First-principles data

1. HfMoS4 [Pm], +2% biaxial strain in the (001) plane, other dimensions held: PBE DOS near E$_{F}$ (about ±0.2 eV) 0.567 states/eV per atom
2. MgPbS$_{2}$ [P$\bar{6}$m2, #187]: rev-vdW-DF2 (remark: doubtful) DOS near E$_{F}$ (about ±0.2 eV) 0.152 states/eV per atom